First-principles data

| formula | space group | method | colour CIELAB (L*) | colour CIELAB (a*) | colour CIELAB (b*) | colour CIELAB (C*) |
|---|---|---|---|---|---|---|
| monoclinic Sn2Au7Ag3 | P2/m | r2SCAN | 91 | 0.00 | 10 | 10 |
| Ca4La2As3O2 | I4/mmm | r2SCAN | 59 | -3 | -5 | 6 |
| tetragonal Zn5Ag2Pt | I4/mmm | r2SCAN | 85 | 2 | 8 | 9 |
| tetragonal ordered Ca4As0.5P2.5 | I-4 | r2SCAN | 51 | -1 | -19 | 19 |
| orthorhombic Zn5Ni6V | Cmmm | r2SCAN | 83 | -2 | 4 | 5 |
| tetragonal RuNi4Ti5 | P4/mmm | r2SCAN | 71 | -2 | -9 | 9 |
| Mg4PdCu3 | P4/mmm | r2SCAN | 88 | -1 | 1 | 1 |
| Zr3Pd3ZnIn2 | Amm2 | r2SCAN | 80 | -1 | 5 | 5 |
| Ba2YCu4O8 | Cmmm | r2SCAN | 57 | 4 | 6 | 7 |
| orthorhombic WNb14Ta | Cmmm | r2SCAN | 78 | 1 | -2 | 2 |
| orthorhombic Al3CuScY2Ge2 | Amm2 | r2SCAN | 78 | 1 | 0.00 | 1 |
| L21 InCu2Tb | - | r2SCAN | 76 | -7 | 6 | 9 |